First-principles data

PBEsol on HSE06 geometries run on pseudomorphic Si0.5Ge0.5/Si(001), Si vacancy (charge 0; 3.5 Å into the Si0.5Ge0.5 from the interface; nearest its centre are Ge at 2.0 Å, Si at 2.0 Å and Si at 2.0 Å) in a stack (remark: atoms' shifts narrowly missed their lab check; one small model of the interface) finished: defect-induced initial-state Ge 2p core-level shift for one atom 2.0 Å from the defect center = 0.06 eV, defect-induced Si 2p BE shift without final-state effects (mean of 2 atoms 2.0 Å from the defect center) = 0.42 eV, defect-induced initial-state Ge 2p core-level shift for one atom 2.1 Å from the defect center = 0.04 eV, defect-induced initial-state Si 2p core-level shift for one atom 3.5 Å from the defect center = 0.33 eV, defect-induced initial-state Ge 2p core-level shift for one atom 3.5 Å from the defect center = 0.12 eV, defect-induced initial-state Ge 2p core-level shift for one atom 3.6 Å from the defect center = 0.10 eV
PBEsol on HSE06 geometries run on GeO2 on Ge(001), interstitial H (charge -1; 1.0 Å into the amorphous GeO2 from the interface; nearest its centre are H at 0.0 Å, O at 1.0 Å and Ge at 2.0 Å) in a stack (remark: atoms' shifts narrowly missed their lab check; one small model of the interface; includes a wider rearrangement of the stack; atoms move off their sites; the H stays a proton, with its electrons on the stack's own atoms) finished: defect-induced initial-state Ge 2p core-level shift for one atom 3.6 Å from the defect center = -0.12 eV, defect-induced initial-state Ge 2p core-level shift for one atom 3.7 Å from the defect center = -0.13 eV, defect-induced initial-state O 1s core-level shift for one atom 4.0 Å from the defect center = -0.15 eV, defect-induced initial-state Ge 2p core-level shift for one atom 4.0 Å from the defect center = -0.07 eV